compound, case, method, remark, result
amorphous Si3N4 with 4.3 NH2 and 4.3 NH per nm², "reaction N-H* + SiMe3(OMe) → N-SiMe3* + MeOH (SiMe3(OMe) = methoxytrimethylsilane), 1.16 nm² cell", ωB97M-V//r2SCAN+rVV10, not checked against measurements; its edge-sharing tetrahedra may be unusually reactive; one patch of a glass that a learned potential made; the slab has a lower form, reaction energy (from the separated reactants to the adsorbed products) -0.26 eV; reaction energy (from the separated reactants to the separated products) 0.10 eV; desorption energy of the gaseous product 0.36 eV
MoCl5* + Al* → MoCl4* + AlCl* step on the (111) surface of Mo, -, rev-vdW-DF2, this method puts whole depositions too far uphill, reaction energy (each species adsorbed separately) -0.28 eV